DFT results

monoclinic Na2Ga2O2SSe (space group Pm), lithium incorporated on the sodium sublattice (4-fold site), 1-in-8 replacement; HSE06 hybrid DFT; theoretical maximum bandgap in the neighbourhood of the Fermi energy: 3.521 eV; theoretical E_LUMO − E_HOMO: 3.521 eV
Rb2TiF5 (space group Immm), (010) surface, 12.6 Å film; HSE06 hybrid DFT; net spin moment: 0.12 μB/atom
cubic Cu4PdO8 (space group F-43m); DFT (PBEsol); volume per atom: 11.0 Å^3/atom
monoclinic Ge8Si5C3 (space group Cm), neutral carbon monovacancy (site 1 of 3), supercell size: 48 atoms, reference: pure elements; PET-MAD-S 1.6 (machine-learned potential); E_f: -0.18 eV
orthorhombic BaMnN3 (100) (space group Cmcm), 6.2 Å slab; HSE06 hybrid DFT; theoretical bandgap energy: 0.00 eV
trigonal Hf3S5Te (space group P31m), nanosheet, 4 monolayers; rVV10 (remark: doubtful); VBM depth below vacuum: 5.77 eV
trigonal TaSn3S8 (space group P-3m1), arsenic incorporated on the sulfur sublattice (site 4 of 4), 1-in-24 replacement; r2SCAN meta-GGA; electronic density of states near the Fermi level (within about 0.4 eV): 0.268 states/eV per atom
hexagonal MnNiSn (11-20) (space group P63/mmc), 4.3 Å slab; r2SCAN meta-GGA; net spin moment: 1.52 μB/atom
Nb3VTe8, antimony incorporated on the tellurium sublattice (next to 2 Nb and 1 V) in a sheet, x_Sb = 12.5%; BEEF-vdW (remark: not the ground state; doubtful); electron work function: 4.88 eV
monoclinic La2MnRh4B4 (space group C2/m); DFT (PBEsol); theoretical bandgap energy: 0.00 eV
Mg5IrPd4 (space group P4/mmm), (101) surface, 9.3 Å film; r2SCAN meta-GGA; electron work function: 3.83 eV
tetragonal Y4Ag (101) (space group I4/mmm), 3.5 Å slab; SOGGA (remark: doubtful: it includes the strain energy of another functional's geometry); γ_surf: 1.22 J m⁻²